Calculated properties

We ran r²SCAN with semicore states on an In atom (bonded to 5 O at 2.05 to 2.28 Å) in a-InZnO (In:Zn = 2:1) (melt-quench model no. 3, without defects) (remark: such values missed their lab check, which had only other elements; a learned potential made the glass) and found that its ¹¹⁵In quadrupolar coupling constant C_Q is -204 MHz.